Simulation summary

Formula, Case, Method, net unpaired spin inside the atomic Voronoi polyhedron [electrons]
silicon-I, "Mg_Si defect, charge -1, spin 1/2, about C3v symmetry, nucleus: Si with 4 Si at 2.35 to 2.36 Å, 5.77 Å from the atom with the most spin, mean of 3 alike", PBEsol on HSE06 geometries, 0.015